Simulation summary

crystal & space group & functional & volume per atom [A^3/atom] \\
\hline
orthorhombic Ca3SnF2 & Cmcm, No. 63 & GGA-PBEsol & 22 \\
orthorhombic BaMgSe2 & Pmmn, No. 59 & r²SCAN & 29 \\